Calculated properties

r²SCAN+rVV10 predicts that one Ar atom in a-SiC:H with 42 at.% H (modeled as Si40C44H60) (at one cell's bottleneck, centred 1.51 Å from the nearest atom of the undisturbed glass, closest contact Ar to H 2.16 Å) (remark: the glass is a bond-switching model) has a length of the activated jump of 4.0 Å, a maximum net displacement of a glass atom in the jump over the barrier of 2.2 Å, a diffusion barrier of that individual hop from its less stable site, with coarser settings of 0.28 eV and a ΔE‡ for that one hop from the deeper to the shallower site (coarser settings) of 1.34 eV.
r²SCAN+rVV10 predicts that one Cl2 molecule in SiO2 with an amorphous structure (at one cell's bottleneck, in a ring of 7 Si and 7 O atoms, centred 2.2 Å from the nearest atom of the undisturbed glass, closest contact Cl to O 2.79 Å) (remark: a learned potential made the glass) has a length of the activated jump of 2.4 Å, a maximum net displacement of a glass atom in the jump over the barrier of 0.6 Å, a diffusion barrier of that individual hop from its less stable site, with coarser settings of 0.20 eV and a ΔE‡ for that one hop from the deeper to the shallower site (coarser settings) of 0.58 eV.
r²SCAN+rVV10 gives one H2 molecule in Si4O5N2 with an amorphous structure (at one cell's bottleneck, in a ring of 6 Si, 3 N and 3 O atoms, centred 2.02 Å from the nearest atom of the undisturbed glass, closest contact H to O 2.31 Å) (remark: a learned potential made the glass) a length of the activated jump of 3.9 Å, a maximum net displacement of a glass atom in the jump over the barrier of 0.3 Å, a diffusion barrier of that individual hop from its less stable site, with coarser settings of 0.14 eV and a ΔE‡ for that one hop from the deeper to the shallower site (coarser settings) of 0.51 eV.
r²SCAN+rVV10 predicts that one CO molecule in amorphous carbon-doped silicon oxide (SiCOH) with a methyl/Si molar ratio of two thirds (represented by Si27C18O45H54) (at one cell's bottleneck, centred 1.86 Å from the nearest atom of the undisturbed glass, closest contact O to H 2.24 Å) (remark: the glass is a bond-switching model) has a length of the activated jump of 8.4 Å, a maximum net displacement of a glass atom in the jump over the barrier of 0.4 Å, a diffusion barrier of that individual hop from its less stable site, with coarser settings of 0.66 eV and a ΔE‡ for that one hop from the deeper to the shallower site (coarser settings) of 0.71 eV.